Calculated properties

r2SCAN+rVV10 predicts that Pm-3m ScRh3(100) on P4/mmm Ba2Nb5O9(001) has a work of separation of 2.14 J/m², a shortest distance across of 2.33 Å and a contact potential of 1.94 eV.
r2SCAN+rVV10 predicts that a Lu(0001)/t-ZrO2(101) junction (remark: this method failed a lab check: work of separation) has a work of separation of 2.65 J/m².
r2SCAN+rVV10 gives P4/mmm NbIr(110) on F-43m GaSb(100) (remark: this method failed a lab check: work of separation) a work of separation of 3.02 J/m².
r2SCAN+rVV10 predicts that a ZnGeN2(010)/ferroelectric orthorhombic HfO2(210) junction has a work of separation of 1.86 J/m², a shortest distance across of 1.82 Å and an interface dipole of 0.61 eV.
r2SCAN+rVV10 gives a Cu2CdSiTe4(110)/As2Te3(201) junction a work of separation of 0.34 J/m², a shortest distance across of 2.48 Å and an interface dipole of 0.35 eV.
r2SCAN+rVV10 gives Pnnm PtGe2(110) on Pca21 ZrO2(110) (remark: this method failed a lab check: work of separation) a work of separation of 0.94 J/m².
r2SCAN+rVV10 predicts that R-3m CaCN2(01-12) on R-3m Bi2Se3(0001) has a work of separation of 0.33 J/m², a shortest distance across of 3.16 Å and an interface dipole of -0.03 eV.
r2SCAN+rVV10 gives the interface between Bi(0001) and B-terminated ScB2(0001) a work of separation of 1.45 J/m², a contact angle of 0 degrees and a spacing of 2.02 Å.